| compound | symmetry | case | theory | result |
|---|---|---|---|---|
| half-Heusler TiPtGe | F-43m | Bi substituting for Pt, 25% Bi | DFT (LDA) | net spin magnetic moment per cell 3.062 μB; largest local spin magnetic moment μ$_{spin}$ 0.479 μB |
| (110) CoFe$_{6}$ surface | I4/mmm | d$_{slab}$ = 4.0 Å | DFT-r2SCAN | work function Φ 4.8 eV |
| Ti$_{2}$Hf$_{2}$Se$_{7}$Te | Pm | 2D sheet, 2-layer slab | rVV10 | DOS within ~0.2 eV of E$_{F}$ 0.287 states/eV per atom |
| Al5Si | P-62m | (10-10) surface, 8.4 Å film | DFT-r2SCAN | calculated band-gap energy 0.0 eV |
| Ca6Pd5 | C2/m | Pt substituting for Pd (site 1 of 3), 1 in 15 | SOGGA | DOS within ~0.4 eV of E$_{F}$ 0.386 states/eV per atom |
| Ca$_{2}$Cs$_{4}$Cl$_{4}$IBr$_{3}$ | Amm2 | - | DFT-PBEsol | electron effective mass 0.36 mₑ |
| Nb4VSi3 | C2/c | neutral V vacancy, 32-atom cell | DFT-HSE06 | DOS within ~0.4 eV of E$_{F}$ 0.478 states/eV per atom |
| Nb$_{4}$HfC$_{3}$ | P6$_{3}$/mmc | - | PET-MAD-S 1.6 (machine-learned potential) | K$_{0}$ 187 GPa |
| K$_{2}$N$_{2}$Cl | - | (010) thin film, around 8 Å in thickness, indices relative to the ordered structure's axes, outermost K exchanged for Na | DFT-r2SCAN | work function Φ 1.8 eV |
| Al$_{2}$CaO$_{4}$ | P2$_{1}$/m | - | DD-RSH-CAM | calculated largest energy gap near the Fermi level 8.729 eV; calculated energy separation between the highest filled and lowest empty states 8.729 eV |
| Pd$_{2}$IrMg$_{6}$ | P$\bar{3}$m1 | - | r2SCAN+SOC | mean atomic volume 17 Å³/atom |
| Ta4IrCo | P4/mcc | neutral Co-on-Ir antisite, 24-atom cell | DFT-HSE06 | DOS within ~0.4 eV of E$_{F}$ 0.662 states/eV per atom |